Computed values

Task: estimate the r2SCAN meta-GGA result for thortveitite-type Mg2P2O7.
Answer: compression modulus 133 GPa

Task: estimate the DFT (PBEsol) result for Rh2Y5O12 (space group #12).
Answer: compression modulus 161 GPa

Task: estimate the r2SCAN meta-GGA result for Ag2YLaCa2Te6 (space group #12).
Answer: compression modulus 38 GPa

Task: estimate the r2SCAN meta-GGA result for BaPdSe2 (space group Cmcm).
Answer: compression modulus 39 GPa

Task: estimate the PET-MAD-S 1.6 (machine-learned potential) result for In6Ir4Ba (space group #121).
Answer: compression modulus 103 GPa

Task: estimate the PET-OMat-S (machine-learned potential) result for Ba4Ca8AlPb3 (space group Cm).
Answer: compression modulus 20 GPa

Q: What does PET-OMAD-S (machine-learned potential) give for Au6PdMg (space group #69)?
A: The compression modulus is 152 GPa.

Q: What does PET-OMAD-S (machine-learned potential) give for Cd2ZnPbSSe3 (space group #6)?
A: The compression modulus is 39 GPa.

Q: What does rigid-ion Morse (force field) give for Sr2BaO3 (space group #71)?
A: The compression modulus is 68 GPa.

Q: What does r2SCAN meta-GGA give for Ni4PtFeMn2 (space group #65)?
A: The compression modulus is 185 GPa.

Q: What does DFT (PBEsol) give for ReNaF6 (space group #225)?
A: The compression modulus is 22 GPa.

Task: estimate the r2SCAN meta-GGA result for Ga2In2Au7 (space group #12) (remark: doubtful: it relaxed to a cell whose proportions differ from the given one's by over 8%).
Answer: compression modulus 92 GPa

Q: What does PET-OMAD-S (machine-learned potential) give for Bi6AuPd (space group #148)?
A: The compression modulus is 60 GPa.

Task: estimate the PET-OMat-S (machine-learned potential) result for Cu6Pt3NiSc6 (space group #174).
Answer: compression modulus 102 GPa

Task: estimate the DFT (PBEsol) result for RhLuNaSb (space group #44).
Answer: compression modulus 97 GPa

Task: estimate the DFT (PBEsol) result for Cu4Ni2Y (space group #139).
Answer: compression modulus 147 GPa